DFT results

## gaseous MoO(Me-amd), name: (N,N'-dimethylacetamidinato)oxomolybdenum
PBE0-D3(BJ)//ωB97X-D3(BJ) results
remark: not checked against measurements; a ground state's spin is unsure
adiabatic electron affinity (AEA): 0.23 eV
VDE (anion): 0.29 eV